Simulation summary

- amorphous In2O3, O atom (bonded to 4 In; 2.72 Å from the defect) at an O vacancy (charge 0; the missing O was bonded to 4 In; nearest metals In at 1.6 Å, In at 1.8 Å, In at 2.4 Å, In at 2.5 Å and In at 3.7 Å): HSE06 on r2SCAN geometries (remark: such values missed their lab check; a learned potential made the glass) C_Q (e²qQ/h) of ¹⁷O -4.35 MHz
- amorphous InZnO_x (In/Zn = 1/1), O atom (bonded to 2 In and 2 Zn; 3.47 Å from the defect) at interstitial H (charge +1; as a hydroxyl; nearest metals Zn at 2.4 Å, In at 2.5 Å, Zn at 2.6 Å, In at 2.7 Å and Zn at 2.7 Å): r2SCAN meta-GGA (remark: such values missed their lab check; a learned potential made the glass; includes a lasting rearrangement of the glass) C_Q (e²qQ/h) of ¹⁷O -2.70 MHz, quadrupolar asymmetry 0.64